{"compound": "initially bare Si(100), with buckled dimers (p(2×2)), then modified (added F: 3.4 per nm²)", "system": "recoil ejection of SiF from the surface, kick along the outward normal to the group SiF as a whole, which has 3 Si-Si bonds to the surface and whose Si lies 1.52 Å below the highest atom, 1.18 nm² cell at 0 K, one trajectory after a recoil of 8.549 eV", "method": "r²SCAN molecular dynamics", "perpendicular kinetic energy E⊥ of SiF at 108.12 fs [eV]": 0.79, "perpendicular kinetic energy E⊥ of SiF at 137.54 fs [eV]": 0.54, "perpendicular kinetic energy E⊥ of SiF at 176.77 fs [eV]": 0.38}